Computed values

Within HSE06 on r2SCAN geometries, an O atom (bonded to 3 In; 3.21 Å from the defect) at interstitial H (charge -1; as a hydroxyl; nearest metals In at 2.6 Å, In at 2.7 Å, In at 3.0 Å, In at 3.2 Å and In at 3.2 Å) in In₂O₃ in the amorphous phase (remark: such values missed their lab check; a learned potential made the glass; it may ionize in a larger cell; metals trap two of the electrons, and in HSE06 such forms are almost never as stable as charge +1; includes a lasting rearrangement of the glass) is found to have an electric quadrupole coupling constant C_Q of the O-17 nucleus of -2.68 MHz.
SiMe3(NHSiMe3) adsorbed on α-quartz SiO2(0001) with 9.7 geminal silanols per nm² (coverage 0.70 per nm², intact) was studied in ωB97M-V//r2SCAN+rVV10 (remark: the same calculation in r2SCAN+rVV10 missed its lab check), where its adsorption energy, negative when adsorption is favourable equals -0.73 eV.